Calculated properties

r2SCAN predicts that V6Ni16Si7 in Fm-3m has a states at the Fermi level per eV per atom of its element (V 3d) of 1.33, a states at the Fermi level per eV per atom of its element (Ni 3d) of 0.46 and a states at the Fermi level per eV per atom of its element (Si 3p) of 0.22.
r2SCAN gives Sc3Ni2PdSn3 in No. 189 a states at the Fermi level per eV per atom of its element (Sc 3d) of 0.38, a states at the Fermi level per eV per atom of its element (Ni 3d) of 0.31, a states at the Fermi level per eV per atom of its element (Pd 4d) of 0.13, a states at the Fermi level per eV per atom of its element (Sn 5s) of 0.036 and a states at the Fermi level per eV per atom of its element (Sn 5p) of 0.19.
r2SCAN gives ordered Hf0.5Zr0.5Si in No. 31 a states at the Fermi level per eV per atom of its element (Hf 5d) of 0.30, a states at the Fermi level per eV per atom of its element (Zr 4d) of 0.34 and a states at the Fermi level per eV per atom of its element (Si 3p) of 0.059.
r2SCAN predicts that V8Ge2C3N3 in P-3m1 has a states at the Fermi level per eV per atom of its element (V 3d) of 0.86, a states at the Fermi level per eV per atom of its element (Ge 4s) of 0.046, a states at the Fermi level per eV per atom of its element (Ge 4p) of 0.19, a states at the Fermi level per eV per atom of its element (C 2p) of 0.074 and a states at the Fermi level per eV per atom of its element (N 2p) of 0.14.